DFT results

Within B2GP-PLYP-D3(BJ)//ωB97X-D3(BJ), the gas-phase dissociative electron attachment e⁻ + AuMe(PMe3) → Au(PMe3) + CH3⁻ (remark: not checked against measurements) is found to have a thermodynamic threshold energy at 0 K of 3.30 eV.